{"compound": "SnSi4C5", "space_group": "R3m, No. 160", "system": "under an applied pressure of 12 GPa", "method": "PBE0+D3(BJ)-ATM", "calculated band gap [eV]": 2.49}
{"compound": "In2ScLaO6", "space_group": "P-6m2", "method": "DFT (r2SCAN)", "remark": "without LO-TO splitting", "highest zone-center phonon [cm⁻¹]": 606}
{"compound": "LaAgO3", "space_group": "Pm-3m, No. 221", "method": "SevenNet-l3i5 (machine-learned potential)", "energy relative to the R-3c structure [meV/atom]": 197.7}
{"compound": "B1 ZnS", "experiment": "ZnS (phase not stated): band gap = 3.54 eV (300 K, direct)", "method": "hybrid DFT (HSE06)", "calculated band gap [eV]": 0.71}
{"compound": "PbHgS2", "space_group": "P-4m2, No. 115", "method": "DFT (PBEsol)", "volume [Å³ per atom]": 29.9}
{"compound": "Li4Mg2PbSn", "space_group": "R-3m, No. 166", "system": "+1.5% axial strain in the [0001] direction", "method": "DFT (PBE)", "volume [Å³ per atom]": 19.5}
{"compound": "BaSrTi2Se6", "space_group": "P4/mmm, No. 123", "system": "under an applied pressure of 2 GPa", "method": "MACE-MPA-0 (machine-learned potential)", "volume [Å³ per atom]": 24.6}
{"compound": "Y2ScAlO6", "space_group": "P-6m2, No. 187", "method": "SevenNet-l3i5 (machine-learned potential)", "formation energy [eV per atom]": -3.37}
{"compound": "Ge3Si", "space_group": "P63mc, No. 186", "method": "rSCAN", "remark": "doubtful: it includes the strain energy of another functional's geometry", "formation energy [eV per atom]": 0.03}
{"compound": "Zn2SeTe", "space_group": "R3m, No. 160", "method": "DFT (PBE)", "remark": "without LO-TO splitting", "highest zone-center phonon [cm⁻¹]": 199}
{"compound": "Sr2SnZrO6", "space_group": "Amm2, No. 38", "method": "DFT (PBEsol)", "calculated smallest direct gap [eV]": 2.671}
{"compound": "TiPtSTe3", "system": "atomically thin sheet, ε_biax = +0.75% in plane", "method": "DFT (PBE)", "remark": "doubtful", "density of states within about 0.2 eV of the Fermi level [states/eV per atom]": 0.220}